First-principles data

[PBEsol] MoSi2, [1-10] step on the (110) surface, C11b structure, unreconstructed, one-layer-high step edge (remark: the same calculation in r2SCAN+rVV10 missed its lab check; not converged with the slab's thickness or the k-mesh): E_step per unit length (extrapolated to L → ∞ from terrace widths L = 7.8–15.6 Å) = 40.5 meV/Å